DFT-PBEsol predicts that BiNi3PbS2 in No. 166 has a square-wire resistivity ρ (w = 8 nm, T = 300 K) of 33.5 μΩ·cm.
r2SCAN+rVV10 predicts that Sr4In2N in I41/amd has an intraband plasma frequency maximised over crystal directions of 2.40 eV and a ħω_p,max − ħω_p,min of 1.29 eV.
DFT-r2SCAN predicts that Te5Y in No. 129 (element: Te) has an average screening-induced shift of the tellurium 3d5/2 level of 0.24 eV.
phonons alone in PBEsol, at 300 K predicts that Al3Ni2Y in No. 191 has an electron mean free path λ (300 K) of 7.8 nm.
DFT-r2SCAN gives Zr2ReTc3 in P63/mmc a ΔHf of -0.36 eV atom⁻¹.
r2SCAN+rVV10 gives MgAlF5 in C2/c a V/N of 11.0 Å³ per atom.
r2SCAN+rVV10 predicts that CsTe2Y in No. 194 has a minimum directional electron effective mass of 0.45 m0, an electron effective mass in the heaviest direction of 0.59 m0, a conduction-band density of states effective mass of 1.21 m0, an interband spacing to the next-higher band at the electron band edge of 0.39 eV, a closest approach in energy of the next band to the lowest conduction band in the vicinity of the CBM of 0.19 eV and a mh* along the lightest direction of 0.45 m0.
PBEsol against the same structure predicts that NiAs-type STi (compare: structure) has a ΔE (PBEsol) with respect to the trial's reported lower-lying structure of 50 meV per atom.
In experiments on MnS (amorphous), the formation enthalpy is -51.1 kcal/mol (298 K, precipitated, pink). DFT-r2SCAN predicts that MnS in No. 194 has a ΔHf of -1.09 eV atom⁻¹.
r2SCAN+D4 predicts that Al2Ti3S6Cl6 in P-31m has a ΔHf of -1.66 eV atom⁻¹.
DFT-r2SCAN predicts that BBeBiH2O5 in No. 1 has a net spin moment of 0.00 μB per atom.
DFT-r2SCAN gives Ba2SrSc2O6 in I4/mmm a crystallographic density Dx of 5.18 g cm⁻³, an energy relative to competing phases of -5 meV per atom and a cohesive energy per atom of 6.18 eV atom⁻¹.
DFT-r2SCAN gives Mg3Zn in No. 63 a V/N of 20.0 Å³ per atom.
Measurements on BeTe (F-43m) find a bulk modulus of 66.8 GPa. DFT-r2SCAN predicts that BeTe in No. 186 has a bulk modulus B0 of 59 GPa.
r2SCAN+rVV10 gives ScY in No. 227 a V/N of 28.6 Å³ per atom.
r2SCAN, averaged at 300 K predicts that chalcopyrite AgAlSe2 has an average effective mass of holes of 1.25 m0.